boron phosphate [P2/c] | HSE06 | calculated band-gap energy 9.31 eV
Ca2PI [R-3m] | HSE06 | calculated minimum direct band gap 2.68 eV
GdPt8 [I4/mmm] | PBE | bulk modulus 204 GPa
LiAsSe2 [Cc] | PBE | magnetic moment 0.00 μB/atom
CaMnInO4 [C2] | r²SCAN | magnetic moment 0.00 μB/atom
UB2O6 [C2] | r2SCAN+rVV10 | modulus of rigidity 37.2 GPa | Young modulus 91.2 GPa
RbPb2AuO4 [P4mm] | HSE06 | enthalpy of formation -0.82 eV per atom
MgCrN2 [Pna2_1] | r²SCAN | largest atomic magnetic moment 1.69 μB | spontaneous magnetization 0.50 T | magnitude of the spin polarisation P at the Fermi energy 100 % | E(lowest non-FM order) − E(FM) 47 meV per magnetic atom
PbNiF4 [C2/c] | r2SCAN+U | enthalpy of formation -2.42 eV per atom
spinel Cu2GeO4 [I4_1/amd] | constrained RPA (on PBEsol's bands without spin) | U_cRPA (frontier d bands) 2.4 eV | cRPA U/W ratio of the frontier d bands 1.98 | ratio (cost of electron transfer between two ions)/(orbital broadening by hopping) 2.04
manganese carbodiimide [Fdd2] | r²SCAN | maximum altermagnetic spin splitting 0.50 eV | average altermagnetic spin splitting 0.157 eV | stabilization energy of the best altermagnetic state over the best non-altermagnetic state 12.2 meV per magnetic atom
RbMn4AsSe3 [Amm2] | r2SCAN+rVV10 | magnetic moment 0.00 μB/atom
ScMoI2Br4 [Pmma] | r2SCAN+rVV10 | largest atomic magnetic moment 2.01 μB | spontaneous magnetization 0.00 T | E(lowest non-FM order) − E(FM) -216 meV per magnetic atom
BaCaGe [Pnma] | PBE | mass density 4.10 g/cm^3 | energy relative to the most stable decomposition products -30 meV atom⁻¹ | E_coh 3.10 eV per atom
half-Heusler TiFeSb | r²SCAN | mean atomic volume 18.0 Å3/atom
YSnF7 [P2_1] | r²SCAN | magnetic moment 0.00 μB/atom
Nb3Pd [Cmmm] | r²SCAN | mean atomic volume 17.1 Å3/atom
AlThF7 [P2_1] | r²SCAN | mass density 5.16 g/cm^3 | energy relative to the most stable decomposition products 7 meV atom⁻¹ | E_coh 5.92 eV per atom
LuThPt2 [Pmmn] | LDA | mean atomic volume 21.7 Å3/atom
SrHfF6 [Cmme] | PBE | magnetic moment 0.00 μB/atom
KMo2Br5F2 [C2] | r²SCAN | magnetic moment 0.00 μB/atom
Rb3K3Ag2O2 [R-3m] | HSE06 | calculated minimum direct band gap 1.27 eV
barium diphosphate [C2/m] | PBE | enthalpy of formation -2.69 eV per atom
BN [P63/mmc] | DD-RSH-CAM | calculated band-gap energy 6.94 eV; vs observed: band gap = 5.95 eV (hexagonal)